Computed values

crystal	case	functional	remark	log10 of the uptake rate ratio of W(110) to Si₃N₄ at 150 °C	log10 of the uptake rate ratio of W(110) to Si₃N₄ at 250 °C	log10 of the uptake rate ratio of W(110) to Si₃N₄ at 350 °C
pristine W(110) compared with an amorphous Si₃N₄ surface carrying 4.3 NH₂ and 4.3 NH groups per nm²	initial uptake of bis(cyclopentadienyl)dihydridomolybdenum after the inhibitor bis(dimethylamino)dimethylsilane (100 Pa; a full layer wherever it stays), precursor at 10 Pa	transition-state theory on optB88-vdW//r2SCAN+rVV10 (no better than guessing on published processes)	r2SCAN+rVV10 missed its lab check on sticking probabilities; first steps on ideal surfaces, not a film's selectivity; one patch of a glass that a learned potential made; the slab has a lower form; this approach missed its lab check on selectivity; uptake on W(110) may be too high	8.9	7.3	6.2